β-Si3N4(0001) with 6.0 NH2 and 6.0 NH per nm², Ni atom (in C5H5Ni; bonded to 2 C, and to 3 N of the surface) of the adsorbed product of the step N-H* + NiCp2 → N-Ni(C5H5)* + CpH, coverage 0.67 per nm²; HSE06 ΔSCF on r²SCAN+rVV10 geometries (remark: not checked against measurements; the product may have lower forms; less sure, as electrons probably drifted into a level that the hole pulls down; functionals disagree widely; less sure for a transition metal in a compound); Ni 2p3/2 chemical shift referenced to the nickel atom bonded to 4 C in the free Ni(CO)4 molecule: -3.71 eV
clean NiSi(010) (Pnma setting, b the shortest axis), surface Ni atom (bonded to 4 Si, and to 2 C of the adsorbate; 0.1 Å above the adsorbate-free surface's top heavy atom) beside intact adsorbed CoCp2, coverage 0.89 per nm²; r²SCAN ΔSCF on r²SCAN+rVV10 geometries (remark: its lab check passed, but had no case like this; the thin slab distorts; the surface is metastable, as it has a lower form; partly dissociated, with a bond stretched by over 18%; a bond of the surface opens); Ni 2p3/2 core-level shift with respect to the substrate line: -0.77 eV; initial-state component of the Ni 2p3/2 binding energy shift with respect to the substrate line: -0.74 eV; Ni 2p3/2 core-level shift from the substrate line (final-state part only): -0.03 eV